Computed values

TaNbAsSb (No. 25) by DFT-HSE06 (remark: without LO-TO splitting) -> highest zone-center phonon 264 cm-1
HgZn4Se3Te2 (Imm2) by PET-OMat-S (machine-learned potential) -> formation energy -0.51 eV/atom
MoPt2Au2 (P-3m1), -1% uniaxial strain along [1-100] by EAM (force field) -> energy relative to the unstrained cell 0.475 meV/atom, uniaxial stress, positive in tension -0.976 GPa
BaLaS2F (No. 129), (100) biaxial strain, ε = +0.5% by DFT-HSE06 -> volume 26.3 Å³/atom